We ran harmonic transition-state theory on rev-vdW-DF2 on SiH2I2(ads) → SiHI2(ads) + H(ads) on TaSi2(10-12) (Si termination, I precoverage 6.5 nm⁻²) (supercell area of 1.53 nm²) (remark: this method missed its lab check on clean surfaces' barriers; the barrier may be far too high, as the path may not begin at the reactant's lowest pose; the surface itself rearranges; the search may have missed a lower arrangement of the layer; a lower path, on which other bonds change too, may exist; any barrier to entering the layer is left out) and found that its decadic logarithm of the reactive sticking coefficient at 300 °C in the absence of blocking by the layer is -19.7.

We ran RPBE on Ag (space group Fm-3m) (under (111)[-1-12] shear, all other stress components relaxed) (remark: the same calculation in r2SCAN missed its lab check; in r2SCAN an instability sets in before the peak) and found that its ideal shear strength τ_max (first peak of true stress vs. strain) is 3.73 GPa.